Calculated properties

orthorhombic hafnium disilicide (Cmcm), 0.2 at% Si above stoichiometry | r2SCAN + transition-state theory with r2SCAN vibrations (remark: this method missed its lab check on diffusion in compounds; a lower path may exist) | activation energy for net-transport (non-tracer) diffusion of whole formula units along the b axis at 300 °C 6.36 eV | log10[Df.u. (cm² s⁻¹)] for net mass transport, not tracer diffusion, at 100 °C, ∥ b -84.9 | log10[Df.u. (cm² s⁻¹)] for net mass transport, not tracer diffusion, at 300 °C, ∥ b -55.0 | log10[Df.u. (cm² s⁻¹)] for net mass transport, not tracer diffusion, at 400 °C, ∥ b -46.7 | D0 for net transport of whole formula units (not tracer), ∥ b 8 cm²/s | b-axis activation volume for net diffusive transport of whole formula units (not tracer diffusion) 1.03 atomic volumes
Pd2Al3 (P-3m1), stoichiometric crystal | PBEsol + transition-state theory with r2SCAN vibrations (remark: the same calculation in r2SCAN missed its lab check on diffusion in compounds; a lower path may exist) | activation energy for net-transport (non-tracer) diffusion of whole formula units along the c axis at 300 °C 3.35 eV | log10[Df.u. (cm² s⁻¹)] for net mass transport, not tracer diffusion, at 100 °C, ∥ c -44.7 | log10[Df.u. (cm² s⁻¹)] for net mass transport, not tracer diffusion, at 300 °C, ∥ c -28.9 | log10[Df.u. (cm² s⁻¹)] for net mass transport, not tracer diffusion, at 400 °C, ∥ c -24.6
cubic Al2La (Fd-3m), 0.2 at% La above stoichiometry | PBEsol + transition-state theory with r2SCAN vibrations (remark: the same calculation in r2SCAN missed its lab check on diffusion in compounds; a lower path may exist) | activation energy for net-transport (non-tracer) diffusion of whole formula units at 300 °C 1.68 eV | common logarithm of the net-transport formula-unit diffusivity (not a tracer diffusivity) in cm²/s at 100 °C -27.4 | common logarithm of the net-transport formula-unit diffusivity (not a tracer diffusivity) in cm²/s at 300 °C -19.5 | common logarithm of the net-transport formula-unit diffusivity (not a tracer diffusivity) in cm²/s at 400 °C -17.3
AuAl (P21/m), 0.2 at.% excess Al, cell with β = 92° | RPBE + transition-state theory with r2SCAN vibrations (remark: the same calculation in r2SCAN missed its lab check on diffusion in compounds; a lower path may exist) | Arrhenius activation energy at 300 °C of the net-transport (not tracer) diffusivity of whole formula units (across (100)) 1.71 eV | log10 of the net-transport (not tracer) diffusivity of whole formula units in cm²/s at 100 °C (across (100)) -22.0 | log10 of the net-transport (not tracer) diffusivity of whole formula units in cm²/s at 300 °C (across (100)) -14.9 | log10 of the net-transport (not tracer) diffusivity of whole formula units in cm²/s at 400 °C (across (100)) -12.7
orthorhombic iridium monosilicide (Pnma), exactly stoichiometric | r2SCAN + transition-state theory with r2SCAN vibrations (remark: this method missed its lab check on diffusion in compounds; the perfect crystal would probably distort at 0 K; a lower path may exist; the crystal distorts easily, so it may depend on the cell; may not be converged with the cell's size) | local Arrhenius slope −kB ∂ln D/∂(1/T) at 300 °C for net-transport, non-tracer D of whole formula units along a 4.14 eV | base-10 logarithm of the formula-unit diffusion coefficient for net, non-tracer transport parallel to a, in cm²/s, at 100 °C -58.3 | base-10 logarithm of the formula-unit diffusion coefficient for net, non-tracer transport parallel to a, in cm²/s, at 300 °C -38.8 | base-10 logarithm of the formula-unit diffusion coefficient for net, non-tracer transport parallel to a, in cm²/s, at 400 °C -33.4 | D0 for net transport of whole formula units (not tracer), ∥ a 0.004 cm²/s | activation volume for net-transport (non-tracer) diffusion of whole formula units along the a axis 0.63 atomic volumes
cubic trimolybdenum silicide (Pm-3n), 0.2 at% Si above stoichiometry | r2SCAN + transition-state theory with r2SCAN vibrations (remark: this method missed its lab check on diffusion in compounds; a lower path may exist) | activation energy for net-transport (non-tracer) diffusion of whole formula units at 300 °C 3.03 eV | common logarithm of the net-transport formula-unit diffusivity (not a tracer diffusivity) in cm²/s at 100 °C -45.3 | common logarithm of the net-transport formula-unit diffusivity (not a tracer diffusivity) in cm²/s at 300 °C -31.0 | common logarithm of the net-transport formula-unit diffusivity (not a tracer diffusivity) in cm²/s at 400 °C -27.0 | D0 for net transport of whole formula units (not tracer) 5e-05 cm²/s | activation volume for net-transport (non-tracer) diffusion of whole formula units 0.76 atomic volumes
Ni2Si (Pnma), 0.2 at.% excess Ni | r2SCAN + transition-state theory with r2SCAN vibrations (remark: this method missed its lab check on diffusion in compounds; a lower path may exist) | activation energy for net-transport (non-tracer) diffusion of whole formula units along the b axis at 300 °C 2.12 eV | log10[Df.u. (cm² s⁻¹)] for net mass transport, not tracer diffusion, at 100 °C, ∥ b -30.4 | log10[Df.u. (cm² s⁻¹)] for net mass transport, not tracer diffusion, at 300 °C, ∥ b -20.3 | log10[Df.u. (cm² s⁻¹)] for net mass transport, not tracer diffusion, at 400 °C, ∥ b -17.6 | D0 for net transport of whole formula units (not tracer), ∥ b 0.02 cm²/s | b-axis activation volume for net diffusive transport of whole formula units (not tracer diffusion) 0.85 atomic volumes
Al3Ta (I4/mmm), 0.2 at.% excess Ta, D022 structure | r2SCAN + transition-state theory with r2SCAN vibrations (remark: this method missed its lab check on diffusion in compounds; a lower path may exist) | activation energy for net-transport (non-tracer) diffusion of whole formula units along the c axis at 300 °C 2.91 eV | log10[Df.u. (cm² s⁻¹)] for net mass transport, not tracer diffusion, at 100 °C, ∥ c -42.6 | log10[Df.u. (cm² s⁻¹)] for net mass transport, not tracer diffusion, at 300 °C, ∥ c -28.8 | log10[Df.u. (cm² s⁻¹)] for net mass transport, not tracer diffusion, at 400 °C, ∥ c -25.0 | D0,c(formula unit), net transport, not tracer 0.0006 cm²/s | activation volume of the effective mass-transport diffusion coefficient of complete formula units, non-tracer, ∥ c 0.82 atomic volumes
hexagonal Zr4Al3 (P6/mmm), 0.2 at% Zr above stoichiometry | PBEsol + transition-state theory with r2SCAN vibrations (remark: the same calculation in r2SCAN missed its lab check on diffusion in compounds; leaves out a mechanism that could be faster; a lower path may exist) | activation energy for net-transport (non-tracer) diffusion of whole formula units along the c axis at 300 °C 5.88 eV | log10[Df.u. (cm² s⁻¹)] for net mass transport, not tracer diffusion, at 100 °C, ∥ c -75.0 | log10[Df.u. (cm² s⁻¹)] for net mass transport, not tracer diffusion, at 300 °C, ∥ c -47.3 | log10[Df.u. (cm² s⁻¹)] for net mass transport, not tracer diffusion, at 400 °C, ∥ c -39.6
trigonal Ni2Al3 (P-3m1), 0.2 at% Ni above stoichiometry | RPBE + transition-state theory with r2SCAN vibrations (remark: the same calculation in r2SCAN missed its lab check on diffusion in compounds; leaves out a mechanism that could be faster; a lower path may exist) | Arrhenius activation energy of the basal-plane mass-transport diffusion coefficient of complete formula units (not a tracer coefficient) at 300 °C 2.86 eV | log10 D of whole formula units (D in cm²/s, net transport, not tracer) at 100 °C, perpendicular to the c axis -40.9 | log10 D of whole formula units (D in cm²/s, net transport, not tracer) at 300 °C, perpendicular to the c axis -27.4 | log10 D of whole formula units (D in cm²/s, net transport, not tracer) at 400 °C, perpendicular to the c axis -23.6
orthorhombic Ni5Al3 (Cmmm), off-stoichiometric with 0.2 at% extra Ni, axes chosen so that a < b | PBEsol + transition-state theory with r2SCAN vibrations (remark: the same calculation in r2SCAN missed its lab check on diffusion in compounds; a lower path may exist; a lower form of the defect may exist) | local Arrhenius slope −kB ∂ln D/∂(1/T) at 300 °C for net-transport, non-tracer D of whole formula units along a 3.41 eV | base-10 logarithm of the formula-unit diffusion coefficient for net, non-tracer transport parallel to a, in cm²/s, at 100 °C -47.8 | base-10 logarithm of the formula-unit diffusion coefficient for net, non-tracer transport parallel to a, in cm²/s, at 300 °C -31.9 | base-10 logarithm of the formula-unit diffusion coefficient for net, non-tracer transport parallel to a, in cm²/s, at 400 °C -27.4